* ordered Ge$_{0.5}$Si$_{0.5}$S$_{2}$ (space group I$\bar{4}$), substitutional Mn on the Ge site, in the growth environment that most promotes this defect: r2SCAN with HSE06 band edges formation energy (E$_{F}$ = E$_{g}$/2) 1.24 eV
* thorium nitride fluoride (space group R$\bar{3}$m), F-on-N antisite defect, in the growth environment that most promotes this defect: r2SCAN with HSE06 band edges (remark: further charges may be stable) formation energy (E$_{F}$ = E$_{g}$/2) -1.11 eV